DFT results

formula; symmetry; system; theory; remark; result
Er3Co2Ge3(010) slab; Cmcm; -; RPBE; on (010), nearest to Ge; "DFT-RPBE N2 dissociation barrier starting from the gas-phase molecule 0.94 eV; DFT-RPBE N2 dissociation barrier relative to the adsorbed molecule 1.17 eV; transition-state energy E_TS for dissociative adsorption of N2 with the RPBE functional 0.94 eV; DFT-RPBE energy of side-by-side N2 dissociation products -0.78 eV"
Mo2ReSi(110) slab; P42/mmc; -; RPBE; on (110), next to Mo and Re; "DFT-RPBE N2 dissociation barrier starting from the gas-phase molecule 0.28 eV; DFT-RPBE N2 dissociation barrier relative to the adsorbed molecule 0.61 eV; transition-state energy E_TS for dissociative adsorption of N2 with the RPBE functional 0.28 eV; DFT-RPBE energy of side-by-side N2 dissociation products 0.08 eV"
La2Si3(010) slab; Cmcm; -; RPBE; on (010), next to La and Si; "DFT-RPBE N2 dissociation barrier starting from the gas-phase molecule 0.62 eV; DFT-RPBE N2 dissociation barrier relative to the adsorbed molecule 1.01 eV; transition-state energy E_TS for dissociative adsorption of N2 with the RPBE functional 0.62 eV; DFT-RPBE energy of side-by-side N2 dissociation products -1.34 eV"
La4ZnTe3(100) slab; Pm-3m; -; RPBE; on the La2ZnTe side of (100), next to La and Zn; "DFT-RPBE N2 dissociation barrier starting from the gas-phase molecule 0.31 eV; DFT-RPBE N2 dissociation barrier relative to the adsorbed molecule 0.67 eV; DFT-RPBE energy of side-by-side N2 dissociation products -1.82 eV"
YCoGa(101) slab; Pnma; -; RPBE; on (101), next to Co and Y; "DFT-RPBE N2 dissociation barrier starting from the gas-phase molecule 0.07 eV; DFT-RPBE N2 dissociation barrier relative to the adsorbed molecule 1.16 eV; transition-state energy E_TS for dissociative adsorption of N2 with the RPBE functional 0.07 eV; DFT-RPBE energy of side-by-side N2 dissociation products -1.23 eV"
Lu6Y6Ni2CuGa3Ge6(001) slab; P21/m; -; RPBE; on (001), with the saddle 0.24 eV below the gas; DFT-RPBE N2 dissociation barrier starting from the gas-phase molecule 0.00 eV
Tc3Co(0001) slab; P63/mmc; -; RPBE; on (0001), next to Co and Tc; "DFT-RPBE N2 dissociation barrier starting from the gas-phase molecule 0.55 eV; DFT-RPBE N2 dissociation barrier relative to the adsorbed molecule 1.00 eV; transition-state energy E_TS for dissociative adsorption of N2 with the RPBE functional 0.55 eV; DFT-RPBE energy of side-by-side N2 dissociation products -0.10 eV"
MoFeP; P-62m; (11-21) surface; RPBE; on the FeP side of (11−21), next to Fe and Mo; "DFT-RPBE N2 dissociation barrier starting from the gas-phase molecule 0.48 eV; DFT-RPBE N2 dissociation barrier relative to the adsorbed molecule 0.96 eV; transition-state energy E_TS for dissociative adsorption of N2 with the RPBE functional 0.48 eV"
Sc3Hf3Ru8Bi2(110) slab; Pm-3m; -; RPBE; on the ScHfRu2 side of (110), nearest to Ru; DFT-RPBE N2 dissociation barrier starting from the gas-phase molecule 0.10 eV
Sc4Pt3Sn(100) slab; P4/mmm; -; RPBE; on the ScPt side of (100), next to Pt and Sc; DFT-RPBE N2 dissociation barrier starting from the gas-phase molecule 0.66 eV
La8CuTe7(100) slab; Fm-3m; -; RPBE; on the La4CuTe3 side of (100), with the saddle 0.95 eV below the gas; DFT-RPBE N2 dissociation barrier starting from the gas-phase molecule 0.00 eV
Nd2Rh2Al(111) slab; Fdd2; -; RPBE; on the Nd side of (111), next to Nd and Rh; DFT-RPBE N2 dissociation barrier starting from the gas-phase molecule 0.56 eV
Li6Zn2P(0001) slab; P-3m1; -; RPBE; on the first side of (0001), next to Li and Zn; "DFT-RPBE N2 dissociation barrier starting from the gas-phase molecule 1.02 eV; DFT-RPBE N2 dissociation barrier relative to the adsorbed molecule 1.34 eV; transition-state energy E_TS for dissociative adsorption of N2 with the RPBE functional 1.02 eV; DFT-RPBE energy of side-by-side N2 dissociation products 0.16 eV"
ScNi4Sn(100) slab; F-43m; -; RPBE; on (100), nearest to Ni; "DFT-RPBE N2 dissociation barrier starting from the gas-phase molecule 2.30 eV; DFT-RPBE N2 dissociation barrier relative to the adsorbed molecule 2.56 eV; transition-state energy E_TS for dissociative adsorption of N2 with the RPBE functional 2.3 eV"
Pr2Co2Al(11-1) slab; C2/c; -; RPBE; on (11−1), nearest to Co; DFT-RPBE N2 dissociation barrier starting from the gas-phase molecule 0.17 eV
YCo3B2(11-21) slab; P6/mmm; -; RPBE; on (11−21), with the saddle 0.92 eV below the gas; DFT-RPBE N2 dissociation barrier starting from the gas-phase molecule 0.00 eV